r2SCAN+rVV10 predicts that the reaction H* → H(g) (desorption of a radical) at a surface Al atom on H-passivated AlN(0001) (3/4 ML H, 1.00 nm² supercell) has a length of the Al-H bond before it breaks of 1.58 Å.